We ran PBEsol on an atomic S adsorbate on the (110)-oriented surface of Mo (molybdenum) in No. 229 (unreconstructed, with the step along [1-11], on the vicinal (5 4 -1) surface with terraces 11.5 Å wide, one S per 8.1 Å of step) (remark: the same calculation in r2SCAN+rVV10 missed its lab check) and found that its step binding energy (most stable step site vs. most stable terrace site, positive if the step is favored) is -0.09 eV, its change in step formation energy per unit length when S moves from a terrace site to a step site is 12 meV/Å, its dilute-limit Boltzmann estimate of log10(best step site occupancy/best terrace site occupancy) at 25 °C is -1.6, its dilute-limit Boltzmann estimate of log10(best step site occupancy/best terrace site occupancy) at 200 °C is -1.0 and its dilute-limit Boltzmann estimate of log10(best step site occupancy/best terrace site occupancy) at 400 °C is -0.7.

When interstitial carbon in monoclinic gallium sesquioxide (charge +1, spin 1/2, about C1 symmetry, nucleus: Ga with 6 O at 1.92 to 2.14 Å, 4.58 Å from the atom with the most spin) is calculated with HSE06 (remark: this charge is never the stable one; the isotropic part lacks core polarization), the A_iso(⁶⁹Ga) is 50.5 MHz and the ⁶⁹Ga anisotropic hyperfine parameter b (A∥ = a + 2b) is 1.79 MHz.

We ran r2SCAN on scandium at the rhodium position in RhAl (rhodium aluminide) in No. 221 and found that its Sc Bader charge is 1.34 e, its Sc site moment, m(Sc) is 0 Bohr magnetons, its Ω_rel is 9.8 Å³, its nearest Sc–Al separation is 2.71 Å and its nearest Sc–Rh separation is 2.94 Å.

We ran RPBE//rev-vdW-DF2 on BH3 on the (10-15) face of ruthenium precovered by N,N′-dimethylacetamidinate at 2.4 per nm² (1.69 nm² cell, Me-amd: N,N'-dimethylacetamidinate) (remark: the same calculation in rev-vdW-DF2 missed its lab check on clean surfaces; the clean surface's cell may differ in width) and found that its shift in adsorption energy vs. the clean surface (positive if weaker) is 0.36 eV.

We ran harmonic transition-state theory on RPBE//rev-vdW-DF2 on the dissociation step *RhCl(CO)2 → *RhCl(CO) + *CO on B/Rh(211) with 10.3 B atoms per nm² already on the surface (1.07 nm² cell) (remark: may be too fast, as any rise to the separated fragments isn't counted) and found that its log10 γ at 300 °C, γ = reaction probability per gas-surface collision is 0.0.

We ran ωB97M-V/C-PCM//B3LYP-D4 on neutral aqueous hydrolysis of Ge(SiH3)(OH)2–SiH3 (a cluster mimicking SiGe) at the Ge–Si bond (6 further explicit waters, in pure water, direct path with no adduct) (remark: this method missed its lab check) and found that its Gibbs free energy of the reactant complex relative to the separated reactants at 25 °C is 6.5 kJ/mol, its free energy of TS1 with respect to the isolated reactants at 25 °C (Ge–O bond forming, Ge–Si bond breaking, hydrogen transfer) is 157.2 kJ/mol, its Gibbs free energy of the intermediate (bond cleaved, new group on the central atom) relative to the separated reactants at 25 °C is 149.6 kJ/mol and its relative free energy of the product complex (PC) at 25 °C, with the sum of the isolated reactants set to zero is -18.5 kJ/mol.

We ran HSE06 on vanadium at the silicon position neighboring fluorine at the carbon position in 4H-carborundum (4H polytype, charge +2, spin 1, on the hexagonal site of C and the quasi-cubic site of Si, about C1 symmetry, nucleus: Si with 4 C at 1.86 to 1.89 Å, 3.09 Å from the atom with the most spin) (remark: the isotropic part lacks core polarization) and found that its smallest-magnitude principal value of the ²⁹Si hyperfine tensor is -12.2 MHz, its ²⁹Si hyperfine parameter A2 (principal values ordered by magnitude) is -12.4 MHz and its largest-magnitude principal value of the ²⁹Si hyperfine tensor is -15.5 MHz.

When the reaction O-H* + O-ZnCl* → (O)2Zn* + HCl (later ligand exchange; following O-H* + ZnCl2 → O-ZnCl* + HCl; the grafted Zn is bonded to one O and one OH of the surface) on amorphous SiO2 with 4.1 OH per nm² (1.45 nm² cell) is calculated with r²SCAN+rVV10 (remark: one patch of a glass that a learned potential made; the saddle may be that of another motion), the Bader charge on the reacting O atom in the transition state is -1.50 e, the Bader charge on the reacting H atom in the transition state is 0.34 e, the Bader charge on the reacting Zn atom in the transition state is 1.34 e and the Bader charge on the reacting Cl atom in the transition state is -0.29 e.

When the reaction 2 Ni(tmeda)Cl2(g) + 7 Al(C2H5)3(g) → Ni2Al3(s) + 4 Al(C2H5)2Cl(g) + 2 tmeda(g) + 13 C2H4(g) + 13/2 H2(g) (tmeda: tetramethylethylenediamine) is calculated with RPBE//rev-vdW-DF2 (remark: this method missed its lab check, putting depositions too far uphill), the reaction energy (electronic) is 3.03 eV, the ΔrG at 200 °C, pi = 1 bar for every gas is -9.48 eV, the ΔrG at 300 °C, pi = 1 bar for every gas is -11.66 eV and the ΔrG at 400 °C, pi = 1 bar for every gas is -13.84 eV.

When GaN(10-10), with one NH2 on each top Ga and one H on each top N, after replacing 6.1 NH2 per nm² by F (0.99 nm² cell) is calculated with r²SCAN+rVV10, the highest occupied state of the slab's upper half relative to the vacuum level is -8.06 eV and the E_LUMO − E_vac for the upper half of the slab is -5.12 eV.

We ran LDA on r²SCAN+rVV10 geometries on a polar Pca2_1 Hf0.5Zr0.5O2(001) slab between the Ti faces of two TiN(111) electrodes shorted together (8 cation planes thick, ordered alloy, rock-salt TiN strained to fit the film, abrupt single-domain model, polarization counted from cubic fluorite, with Nb in place of all the outermost cations and 1/2 O added for each outermost cation at its top interface, polarized toward the top interface) (remark: the same calculation in HSE06 missed its lab check) and found that its n-type Schottky barrier with polarisation pointing away from the interface is 0.78 eV, its electron barrier Φe at the interface with positive bound polarization charge is 1.10 eV, its hole barrier Φh at the interface with negative bound polarization charge is 3.22 eV and its p-type Schottky barrier with polarisation pointing towards the interface is 2.89 eV.

When BaTiO3 (barium metatitanate) in No. 99 (tetragonal perovskite structure, in shear on (010) along [101], other stresses relaxed) is calculated with r2SCAN (remark: in r2SCAN the structure is unstable, or nearly so, even before it's strained), the Ti-O bond length (most elongated bond of this type) under a shear strain of 0% is 1.993 Å and the Ti-O bond length (most elongated bond of this type) under a shear strain of 1.4% is 2.225 Å.

When aqueous OH⁻ cleavage of the Si-Sb bond of the SiF3-SbH2 cluster, a model of antimony-doped silicon (3 further explicit waters, etchant at 1 mol/L, associative path) is calculated with PBE0-D3(BJ)/SMD//B3LYP-D4 (remark: this method missed its lab check), the Gibbs free energy of the reactant complex relative to the separated reactants at 25 °C is 34.5 kJ/mol, the Gibbs free energy of the first intermediate (adduct) relative to the separated reactants at 25 °C is -57.2 kJ/mol, the ΔG of TS2 vs. separated reactants (Si–Sb cleavage, 25 °C) is -26.3 kJ/mol, the second-intermediate free energy referenced to the free reactants (bond broken, entering group bonded to the centre, 25 °C) is -49.9 kJ/mol, the Gibbs free energy of intermediate 3 (bond cleaved, new group on the central atom) relative to the separated reactants at 25 °C is -36.3 kJ/mol and the relative Gibbs energy of TS4 (hydrogen transfer, 25 °C, separated reactants taken as zero) is -27.7 kJ/mol.

We ran HSE06 on substitutional F on the O site in amorphous In-Ga-O (In:Ga = 1:1) (at an O site originally bonded to Ga at 1.88 Å, Ga at 1.93 Å, In at 2.17 Å) (remark: a learned potential made the glass; not checked against measurements; one site in one model; includes a lasting rearrangement of the glass) and found that its Fermi level, counted upwards from the conduction band minimum, at which the ion takes two electrons and parts into a neutral O vacancy and a distant ion (charge +1) is 0.87 eV.

When gaseous P(SMe)3 (name: tris(methanethiolato)phosphine) is calculated with G0W0@ωB97X-D3(BJ)//ωB97X-D3(BJ), the binding energy of occupied level 1 counted down from the HOMO, degenerate levels counted once is 8.5 eV, the binding energy of occupied level 2 counted down from the HOMO, degenerate levels counted once is 8.8 eV, the binding energy of occupied level 3 counted down from the HOMO, degenerate levels counted once is 9.3 eV, the binding energy of occupied level 4 counted down from the HOMO, degenerate levels counted once is 10.0 eV, the binding energy of occupied level 5 counted down from the HOMO, degenerate levels counted once is 11.6 eV and the binding energy of occupied level 6 counted down from the HOMO, degenerate levels counted once is 12.3 eV.

When rhenium at the zinc position in zincblende zinc monoselenide in No. 216 is calculated with DD-RSH-CAM, the nearest-neighbour distance dNN of Re (neighbour: Se), charge 0 is 2.55 Å and the magnitude of the Re displacement from its lattice site for defect charge 0 is 0.02 Å.

We ran RPBE on r²SCAN geometries on chromium at the iridium position in IrAl in No. 221 (remark: not checked against measurements) and found that its Cr impurity formation energy, referenced to bulk Cr and bulk Ir is 1.40 eV.

We ran TASK on r²SCAN geometries on GaP (space group F-43m) doped with 7.7×10²⁰ cm⁻³ Tl occupying 3.12% of the Ga sublattice (periodic array of neutral dopants, at the undoped r2SCAN lattice, no spin-orbit coupling) (remark: not checked against measurements) and found that its energy of the L-point electron valley measured from the conduction-band edge, without doping is 0.232 eV, its dopant-induced change in the L-valley offset from the conduction band edge is -0.003 eV, its conduction band energy at the Γ point with respect to the CBM in the pristine host is 0.797 eV and its doping shift ΔEΓ − ΔEc of the CB valley at Γ relative to the band edge is -0.017 eV.

We ran r2SCAN on a lanthanum–carbon defect pair (La_Al–C_O) in alpha-aluminum(III) oxide in No. 167 (in its lowest form at each charge) (remark: not checked against measurements) and found that its lowest principal elastic dipole moment at charge 0 (positive sign: defect expands the lattice) is 29.0 eV, its intermediate eigenvalue of the elastic dipole tensor in charge state 0 (positive for lattice expansion) is 31.5 eV and its P1 in the 0 charge state (elastic dipole principal values ordered P1 ≥ P2 ≥ P3, positive for dilatation of the crystal) is 46.8 eV.

We ran r²SCAN+rVV10 on perovskite SrZrO3 with 1 W for Zr and 1 Sr vacancy in 8 formula units (lowest arrangement found, stress-free, space group P1, pseudocubic axes a ≤ b ≤ c) (remark: not checked against measurements) and found that its cell parameter a is 4.067 Å, its lattice parameter b is 4.071 Å, its c is 4.091 Å, its formula-unit volume is 67.72 Å³, its mean interoctahedral B–X–B bond angle is 158.8 degrees and its largest absolute difference between a cell angle and 90° is 0.3 degrees.

We ran r²SCAN+rVV10 on the reaction Si4H10(g) → Si2H5* + Si2H5* (dissociative adsorption; Si2H5 goes to the Si rest atom and Si2H5 to the Si adatom) at an adatom and the nearest rest atom (bare Si and bare Si) on clean Si(111)-(2×2) with adatoms (1.54 nm² cell) (remark: this method missed its lab check on barriers) and found that its forward reaction barrier from the adsorbed state is 0.33 eV, its ΔETS with reactants at infinite separation as reference is -0.18 eV, its backward reaction barrier is 2.21 eV and its overall activation energy, largest rise from any state to a later one is 0.33 eV.

When a freestanding rutile-type TiO2 (P42/mnm) nanosheet with (100) faces and a thickness of 6 cation layers (2×2 cell, with 5 HF taken up on each face per 54 Å² cell) is calculated with r²SCAN+rVV10 (remark: not checked against measurements), the effective coordination number in cation layer 1 from the surface, averaged over both faces is 5.6, the effective coordination number in cation layer 2 from the surface, averaged over both faces is 5.8 and the effective coordination number in cation layer 3 from the surface, averaged over both faces is 5.9.

When a Cl atom (in Cl3Si; bonded to Si; one of 2 alike) of the adsorbed product of the step Si2Cl6 → SiCl3* + SiCl3* (SiCl3 = trichlorosilyl) on bare (100) face of TiN (coverage 0.86 per nm²) is calculated with r²SCAN ΔSCF on r²SCAN+rVV10 geometries (remark: not checked against measurements; the product may have lower forms), the Cl 2p3/2 BE shift, initial-state part (adsorbate-free surface WF added, reference: Cl bonded to Si in gas-phase Si2Cl6) is -2.10 eV.

We ran HSE06 on r²SCAN geometries on an O atom (bonded to 1 In and 2 Zn; 3.55 Å from the defect) at an O vacancy (charge 0; the missing O was bonded to 2 In and 2 Zn; nearest metals In at 1.8 Å, In at 1.9 Å, Zn at 2.0 Å, Zn at 2.6 Å and Ga at 3.7 Å) in amorphous oxide with a metal composition of In:Ga:Zn = 5:1:6 (remark: such values missed their lab check; a learned potential made the glass) and found that its oxygen-17 quadrupolar coupling C_Q is 2.86 MHz.

We ran r²SCAN+rVV10//rev-vdW-DF2 on SiH2Cl2(ads) → SiHCl2(ads) + H(ads) on acac-precovered (2.6 nm⁻²) Co/Si-terminated CoSi(100) (1.56 nm² cell, acac: acetylacetonate) (remark: the same calculation in rev-vdW-DF2 missed its lab check on clean surfaces' barriers; it may split as it lands; the slab's lower magnetic state isn't used) and found that its activation barrier relative to the adsorbed reactant is 0.00 eV.

When a Cl atom (bonded to 3 Ta of the surface) of reacted MoO2Cl2 (split into ClMo (on Ta), 2 × O (on Ta) and Cl (on Ta)) on bare θ-TaN(0001), ending in Ta (coverage 1.12 per nm²) is calculated with r²SCAN+rVV10 (remark: the surface is metastable, as it has a lower form; other products may be lower), the minimum adsorbate–substrate bond length d(Cl–Ta) is 2.50 Å, the longest adsorbate–surface Cl–Ta bond is 2.54 Å and the height above the topmost non-hydrogen atom of the adsorbate-free surface is 1.8 Å.

When a Zn atom (bonded to 4 O; 3.66 Å from the defect) (the higher in coupling of 2 such) at an O vacancy holding one H (charge -1; as H on metal; the missing O was bonded to 1 In and 2 Zn; nearest metals Zn at 1.7 Å, Zn at 1.9 Å, In at 2.1 Å, Zn at 3.3 Å and Zn at 3.5 Å) in amorphous In-Zn oxide (In:Zn = 1:1) is calculated with LAK on r²SCAN geometries (remark: such values missed their lab check; a learned potential made the glass; it may ionize in a larger cell; metals trap two of the electrons, and in HSE06 such forms are almost never as stable as charge +1), the zinc-67 quadrupolar coupling C_Q is -14.7 MHz.

We ran r²SCAN+rVV10 on HBr on an initially clean (100) surface of TiC (coverage 0.82 per nm², reacted: split into Br (on Ti) and H (on C), 1 Br-H bond opened) (remark: this method missed its lab check; other products may be lower) and found that its E_ads for reactive adsorption from the gas phase (negative if exothermic) is -1.69 eV.

We ran r2SCAN on a hydrogen–tantalum defect pair (H_i–Ta_Zr) in monoclinic zirconium(IV) oxide in No. 14 (in its lowest form at each charge) (remark: the supercell may bias an open shell's anisotropy; not checked against measurements) and found that its slope of defect formation energy vs. (001) biaxial tensile strain, charge state -1, Fermi level at VBM is -63 meV/% and its dE_f/dε (uniaxial stress ∥ [100], tensile ε > 0, q = -1, EF = E_VBM) is -52 meV/%.

When a free-standing (111) nanofilm (thickness 2.96 nm) of Ta (elemental tantalum) in No. 229 (31 atomic layers, 300 K, current along [1-21]) is calculated with PBEsol + non-self-consistent spin-orbit coupling on rescaled r²SCAN geometries (remark: not checked against measurements; functionals differ widely on its moments), the Sharvin conductance per width GSh/W at a Fermi-level offset of -0.2 eV is 34.2 G₀/nm, the Sharvin conductance per width GSh/W at a Fermi-level offset of -0.1 eV is 30.8 G₀/nm, the Sharvin conductance per width GSh/W at a Fermi-level offset of +0.1 eV is 27.8 G₀/nm and the Sharvin conductance per width GSh/W at a Fermi-level offset of +0.2 eV is 27.1 G₀/nm.

We ran rev-vdW-DF2 on the loss of fluorine from Al(CH3CH(CH2)CH3)3F* to form Al(CH3CH(CH2)CH3)3* and F* on aluminum-terminated RuAl(100) (remark: this method puts whole depositions too far uphill) and found that its reaction energy at infinite separation of the adsorbed species is 0.35 eV.

We ran transition-state theory with Eckart tunneling on ωB97M-V//ωB97X-D3(BJ) on the gas-phase ligand transfer Ir(acac)(CO)2 + TiCl4 -> IrCl(CO)2 + Ti(acac)Cl3 (acac: acetylacetonate) (remark: not checked against measurements) and found that its log₁₀ of the second-order rate constant (cm³ molecule⁻¹ s⁻¹) in the infinite-pressure limit at 100 °C is -17.9, its log₁₀ of the second-order rate constant (cm³ molecule⁻¹ s⁻¹) in the infinite-pressure limit at 200 °C is -17.3, its log₁₀ of the second-order rate constant (cm³ molecule⁻¹ s⁻¹) in the infinite-pressure limit at 300 °C is -17.0 and its log₁₀ of the second-order rate constant (cm³ molecule⁻¹ s⁻¹) in the infinite-pressure limit at 400 °C is -16.7.